Calculated properties

| formula | theory | d(Pb-F) to the leaving ligand in the reactant [Å] | total Mayer-Wiberg bond order to the leaving ligand | relaxed force constant of the bond that breaks [N/m] | net charge on the dissociating ligand in the undissociated reactant from Bader analysis [e] | electronic bond dissociation energy without fragment relaxation [kJ mol⁻¹] |
|---|---|---|---|---|---|---|
| the gas-phase reaction PbF3 → PbF2 + F | PBE0-D3(BJ) | 2.026 | 0.65 | 264 | -0.62 | 156 |